Simulation summary

Within DD-PBE0 on HSE06 geometries, a titanium vacancy (V_Ti) in antiferrodistortive strontium titanate (charge -1, spin 1/2, about C1 symmetry, nucleus: Sr with 12 O at 2.49 to 2.90 Å, 2.49 Å from the atom with the most spin) (remark: this charge is never the stable one; the state is in doubt; some of the distortion may be the host's own; the isotropic part lacks core polarization) is found to have an isotropic ⁸⁷Sr hyperfine coupling a of 0.20 MHz and an axial ⁸⁷Sr hyperfine coupling b (A∥ = a + 2b) of -0.35 MHz.